DFT results

AgLi2LaP2 (space group #164), -1.5% uniaxial strain along [0001] | HSE | theoretical electronic band gap: 0.83 eV
β-Bi2Ti4O11 | DD-RSH-CAM+SOC | theoretical electronic band gap: 4.07 eV; vs experiment: Bi2Ti4O11 (monoclinic, C2/c): optical gap = 3.24 eV (powder, UV-Vis diffuse reflectance)
PbZnSSe (space group #186) | HSE | theoretical electronic band gap: 1.20 eV
CuIn3Sb2Te2 (space group #115), -2% uniaxial strain along [100] | r²SCAN (remark: doubtful: the gap is so narrow that the bands may be crossed or inverted) | theoretical electronic band gap: 0.04 eV